Calculated properties

DFT-HSE06 predicts that intermetallic TaRu2Co [Pmm2, #25] has a density of states within about 0.2 eV of the Fermi level of 0.697 states/eV per atom.

DFT-r2SCAN predicts that Pt2AuSn4 [R-3m] has a density of states within about 0.2 eV of the Fermi level of 0.306 states/eV per atom.

LDA (VWN) predicts that intermetallic PtPd2Zn6 [C2/m, #12] (-2.25% biaxial strain in the (001) plane) has a density of states within about 0.2 eV of the Fermi level of 0.266 states/eV per atom.

DFT-r2SCAN predicts that intermetallic TaMoRuIr5 [Pmm2, #25] has a density of states within about 0.2 eV of the Fermi level of 0.438 states/eV per atom.

BLYP predicts that Ti4Ge3O [Cmmm, #65] has a density of states within about 0.2 eV of the Fermi level of 0.696 states/eV per atom.

DFT-HSE06 predicts that intermetallic Ti7Mo [P4/mmm, #123] has a density of states within about 0.2 eV of the Fermi level of 1.228 states/eV per atom.

revTPSS gives intermetallic TiNiZn5 [P4/mmm, #123] a density of states within about 0.2 eV of the Fermi level of 0.465 states/eV per atom.

revTPSS gives intermetallic Nb5Ir4Pd [P4/mmm, #123] a density of states within about 0.2 eV of the Fermi level of 0.816 states/eV per atom.

MS-PBEl predicts that NaCl-type ZnSe (at 2 GPa) has a density of states within about 0.2 eV of the Fermi level of 0.317 states/eV per atom and a mean Fermi velocity of 4.627 10⁵ m/s.

DFT (LDA) gives intermetallic Co2NiAl [P4/mmm, #123] a density of states within about 0.2 eV of the Fermi level of 1.331 states/eV per atom, a mean Fermi velocity of 1.892 10⁵ m/s, a spin polarisation near the Fermi level of -52.14 % and a largest spin moment on one atom of 1.107 μB.

DFT-PBEsol gives intermetallic Zr3Pt3Al2Ga [Amm2, #38] a density of states within about 0.2 eV of the Fermi level of 0.332 states/eV per atom.

DFT-r2SCAN gives Co2AlSi2 [P-3m1] a density of states within about 0.2 eV of the Fermi level of 0.284 states/eV per atom, a shear modulus (Hill average) of 113.2 GPa, a Young's modulus (Hill average) of 284.8 GPa, an elastic constant C11 of 345.7 GPa, an elastic constant C12 of 98.10 GPa and an elastic constant C13 of 113.1 GPa.

DFT-HSE06 predicts that intermetallic Ti3Ru2Ga3 [P-62m, #189] has a density of states within about 0.2 eV of the Fermi level of 0.505 states/eV per atom.

DFT-r2SCAN gives intermetallic V2CuGa [Ama2, #40] a density of states within about 0.2 eV of the Fermi level of 0.858 states/eV per atom.

v2-sregTM gives intermetallic Pd4Cd3Ag2 [Immm, #71] a density of states within about 0.2 eV of the Fermi level of 0.322 states/eV per atom.

DFT-PBEsol gives intermetallic Mo4WAl [C2/m, #12] (-2% biaxial strain in the (001) plane) a density of states within about 0.2 eV of the Fermi level of 0.550 states/eV per atom, an energy relative to the unstrained cell of 17.40 meV/atom and a mean in-plane stress, positive in tension of -9.429 GPa.